{"compound": "CuGaO4Sn2", "space_group": "C2/m", "system": "neutral Cu on the Sn site, relative to the pure elements, supercell of 32 atoms", "method": "r2SCAN+D3(BJ)-ATM", "energy of formation [eV]": 1.84}
{"compound": "Y2NiAl8", "space_group": "P4/mmm", "system": "neutral Al vacancy (site 2 of 3), 33-atom cell, from the pure elements", "method": "HSE06", "remark": "doubtful: it includes the strain energy of another functional's geometry", "energy of formation [eV]": 1.63}
{"compound": "F2MnO6S2", "space_group": "P-3", "system": "neutral F monovacancy, relative to the pure elements, supercell of 33 atoms", "method": "r2SCAN+rVV10", "energy of formation [eV]": 3.60}
{"compound": "C3OTi4", "space_group": "Cmmm", "system": "neutral Ti monovacancy (next to 4 C and 2 O), relative to the pure elements, supercell of 32 atoms", "method": "vdW-DF3-opt2", "remark": "doubtful: it includes the strain energy of another functional's geometry", "energy of formation [eV]": 5.17}